Computed values

optB88-vdW//r²SCAN+rVV10 predicts that bis(ethylbenzene)molybdenum adsorbed on a full inhibitor layer of trimethoxy(propyl)silane (bound by Si(nPr)(OMe)3 + H* → SiC5H13O2* + CH4O; 2.8 per nm²) on amorphous SiO2 with 4.1 OH/nm² (1.45 nm² cell) (remark: not checked against measurements; one patch of a glass that a learned potential made; the slab has a lower form) has a molecular E_ads, negative for exothermic adsorption of -0.96 eV.
optB88-vdW//r²SCAN+rVV10 gives HfI4 adsorbed on a full inhibitor layer of acetylacetone (enol) (bound by Hacac + NH2* → C5H7O2* + NH3; 3.4 per nm²), less one molecule per cell, on a-Si3N4 with 4.3 NH2/nm² and 4.3 NH/nm² (1.16 nm² cell) (remark: not checked against measurements; one patch of a glass that a learned potential made; the slab has a lower form) a molecular E_ads, negative for exothermic adsorption of -1.67 eV.
optB88-vdW//r²SCAN+rVV10 predicts that MoCl5 adsorbed on a full inhibitor layer of butylsilane (bound by SiH3(nBu) + H* → SiC4H11* + H2; 2.7 per nm²), less one molecule per cell, on amorphous Al2O3 with 7.2 OH/nm² (1.11 nm² cell) (remark: not checked against measurements; one patch of a glass that a learned potential made; the slab has a lower form) has a molecular E_ads, negative for exothermic adsorption of -1.35 eV.
optB88-vdW//r²SCAN+rVV10 predicts that tetrakis(dimethylamido)hafnium adsorbed on a full inhibitor layer of chlorotrimethylsilane (bound by SiMe3Cl → SiC3H9* + Cl*; 2.0 per nm²), less one molecule per cell, on clean W(110) (1.48 nm² cell) (remark: not checked against measurements; the inhibitors move aside, over an unknown barrier) has a molecular E_ads, negative for exothermic adsorption of -2.23 eV.
r²SCAN+rVV10 predicts that bis(cyclopentadienyl)ruthenium adsorbed on a full inhibitor layer of acetic acid (bound by AcOH → C2H3O2* + ½ H2; 7.6 per nm²) on clean Ru(0001) (1.57 nm² cell) (remark: not checked against measurements) has a molecular E_ads, negative for exothermic adsorption of -0.38 eV.
rev-vdW-DF2//r²SCAN+rVV10 gives bis(tert-butylimido)bis(dimethylamido)molybdenum adsorbed on pristine (100) surface of TiN (1.78 nm² cell) (remark: not checked against measurements) a molecular E_ads, negative for exothermic adsorption of -3.51 eV.
optB88-vdW//r²SCAN+rVV10 gives bis(cyclopentadienyl)dihydridomolybdenum adsorbed on a full inhibitor layer of butanethiol (bound by BuSH → C4H9S* + ½ H2; 5.9 per nm²), less one molecule per cell, on clean Mo(110) (1.54 nm² cell) (remark: not checked against measurements) a molecular E_ads, negative for exothermic adsorption of -0.72 eV.